OFR2 run on Fe3Pt4In (Pmmm) finished: near-Fermi-level density of states (DOS, window half-width ≈ 0.4 eV) = 0.657 states/eV per atom, spin polarization around the Fermi energy = -51.73 %, highest spin moment of any atom = 3.094 Bohr magnetons
r²SCAN run on Nb2CuC (P63/mmc), W substituting for Nb, 1 in 16 finished: near-Fermi-level density of states (DOS, window half-width ≈ 0.4 eV) = 0.603 states/eV per atom
HSE run on WRh2Co (Ama2), neutral tungsten-on-cobalt antisite defect (W_Co), 32-atom cell finished: near-Fermi-level density of states (DOS, window half-width ≈ 0.4 eV) = 0.389 states/eV per atom, spin polarization around the Fermi energy = 4.70 %, highest spin moment of any atom = 1.989 Bohr magnetons
r²SCAN+SOC run on mitrofanovite Pt3Te4, silver-for-platinum substitution (Ag_Pt) (next to 3 Pt and 3 Te), 1 in 12 finished: near-Fermi-level density of states (DOS, window half-width ≈ 0.4 eV) = 0.333 states/eV per atom
r²SCAN run on FeRh2Pt (P4/mmm), neutral Pt vacancy, 32-atom cell finished: near-Fermi-level density of states (DOS, window half-width ≈ 0.4 eV) = 0.805 states/eV per atom, spin polarization around the Fermi energy = -0.07 %, total spin moment m_s of the cell = 34.94 Bohr magnetons, highest spin moment of any atom = 3.448 Bohr magnetons
r²SCAN+rVV10 run on ordered Sn0.2Ge0.8 (C2/m), neutral vacant germanium site (Va_Ge) (site 3 of 4), 30-atom cell finished: near-Fermi-level density of states (DOS, window half-width ≈ 0.4 eV) = 0.221 states/eV per atom
HSE run on cubic CaAuBi, silver-for-calcium substitution (Ag_Ca), 1 in 8 finished: near-Fermi-level density of states (DOS, window half-width ≈ 0.4 eV) = 0.123 states/eV per atom
r²SCAN run on Ti4Ru2NiAl9 (P4mm), manganese-for-titanium substitution (Mn_Ti) (site 4 of 4), 1 in 8 (remark: doubtful: the cells may be in different spin or electronic states, so their differences needn't come from the stated change) finished: near-Fermi-level density of states (DOS, window half-width ≈ 0.4 eV) = 0.584 states/eV per atom, spin polarization around the Fermi energy = 2.52 %, total spin moment m_s of the cell = 6.129 Bohr magnetons